Calculated properties

crystal, symmetry, system, method, remark, result
VCr8, I4/mmm, "(110) surface, 12.0 Å film", LDA, -, work function Φ 4.46 eV
KCaClBr2, Cmcm, -, HSE06, -, mean atomic volume 31.4 Å³ per atom
ScPtAgZn, -, "(110)-cut slab, about 9 Å thick, with Au for the outermost Ag", HSE06, -, computed Eg 0.00 eV
SrPtO3, Cmcm, "neutral Pt vacancy, 30-atom cell", LAK, "doubtful: the moment doesn't fit the electron count, so bands are partly filled on this k-mesh", net spin magnetisation per cell 2.885 μB; largest on-site spin moment 0.330 μB